Simulation summary

r2SCAN gives ZrTi$_{2}$Sr$_{3}$O$_{9}$ (P$\bar{3}$m1, #164) (+1.2% biaxial strain in the (0001) plane) a lattice strain perpendicular to the (0001) planes of -0.844 %. PBEsol predicts that AlIn$_{2}$ScN$_{4}$ (R$\bar{3}$m, #166) (+1.2% biaxial strain in the (0001) plane) has a lattice strain perpendicular to the (0001) planes of -0.576 %. r2SCAN predicts that In$_{4}$Cu$_{2}$Ni (R$\bar{3}$m, #166) (+1% biaxial strain in the (0001) plane) has a lattice strain perpendicular to the (0001) planes of -1.202 %. r2SCAN predicts that GaIn$_{4}$PAs$_{4}$ (R3m, #160) (+3% biaxial strain in the (0001) plane) has a lattice strain perpendicular to the (0001) planes of -1.587 %. r2SCAN predicts that Sn4Si3C (P3m1) (+2.25% biaxial strain in the (0001) plane) has a lattice strain perpendicular to the (0001) planes of -0.767 %. r2SCAN gives AlGaBAs$_{3}$ (P3m1, #156) (+1.5% biaxial strain in the (0001) plane) a lattice strain perpendicular to the (0001) planes of -0.577 %. rVV10 predicts that MoNb$_{3}$S$_{8}$ (R3m, #160) (+1.5% biaxial strain in the (0001) plane) has a lattice strain perpendicular to the (0001) planes of -0.783 %. r2SCAN+D3(BJ) gives 2H-WS$_{2}$ (P6$_{3}$/mmc, #194) (+1.5% biaxial strain in the (0001) plane) a lattice strain perpendicular to the (0001) planes of -0.533 %. r2SCAN+D3(BJ) predicts that SnAl$_{2}$ZnO$_{6}$ (P$\bar{3}$m1, #164) (+1.6% biaxial strain in the (0001) plane) has a lattice strain perpendicular to the (0001) planes of -2.859 %. r2SCAN predicts that ordered ZnS$_{0.5}$Se$_{0.5}$ (P3m1, #156) (+1% biaxial strain in the (0001) plane) has a lattice strain perpendicular to the (0001) planes of -0.538 %. r2SCAN predicts that 2H-Si (-0.75% biaxial strain in the (0001) plane) has a lattice strain perpendicular to the (0001) planes of 0.240 %. r2SCAN gives ordered Mg$_{0.6}$Zn$_{0.4}$O (R$\bar{3}$m, #166) (+1.6% biaxial strain in the (0001) plane) a lattice strain perpendicular to the (0001) planes of -0.846 %. HSE06 gives Ga$_{4}$InPAs$_{4}$ (R3m, #160) (+1.5% biaxial strain in the (0001) plane) a lattice strain perpendicular to the (0001) planes of -0.657 %. r2SCAN gives AlB2-type Zn$_{2}$Sc (-1% biaxial strain in the (0001) plane) a lattice strain perpendicular to the (0001) planes of 0.775 %. r2SCAN predicts that Al$_{2}$In$_{2}$PSb$_{3}$ (R3m, #160) (-3% biaxial strain in the (0001) plane) has a lattice strain perpendicular to the (0001) planes of 1.677 %. r2SCAN+D3(BJ) predicts that Mo$_{2}$WTaS$_{8}$ (P3m1, #156) (+1.5% biaxial strain in the (0001) plane) has a lattice strain perpendicular to the (0001) planes of -0.477 %. r2SCAN predicts that MgZnSe2 (R3m) (-2.4% biaxial strain in the (0001) plane) has a lattice strain perpendicular to the (0001) planes of 1.723 %. rVV10 predicts that In$_{3}$Te$_{4}$ (R$\bar{3}$m, #166) (-0.5% biaxial strain in the (0001) plane) has a lattice strain perpendicular to the (0001) planes of 0.633 %. HSE06 predicts that ZnHg$_{2}$Cd$_{2}$S$_{5}$ (R3m, #160) (-0.75% biaxial strain in the (0001) plane) has a lattice strain perpendicular to the (0001) planes of 0.598 %. r2SCAN gives wurtzite MgSe (P6$_{3}$mc, #186) (+2% biaxial strain in the (0001) plane) a lattice strain perpendicular to the (0001) planes of -1.870 %. r2SCAN predicts that GeSi$_{5}$C$_{5}$Sn (P3m1, #156) (-0.8% biaxial strain in the (0001) plane) has a lattice strain perpendicular to the (0001) planes of 0.280 %. r2SCAN predicts that InPt$_{5}$ (P$\bar{6}$2m, #189) (+0.8% biaxial strain in the (0001) plane) has a lattice strain perpendicular to the (0001) planes of -0.988 %. r2SCAN gives CuNiSr$_{2}$Sb$_{2}$ (P$\bar{6}$m2, #187) (-2.4% biaxial strain in the (0001) plane) a lattice strain perpendicular to the (0001) planes of 1.648 %. r2SCAN gives Ga$_{3}$In$_{2}$As$_{4}$Sb (R3m, #160) (+1% biaxial strain in the (0001) plane) a lattice strain perpendicular to the (0001) planes of -0.490 %.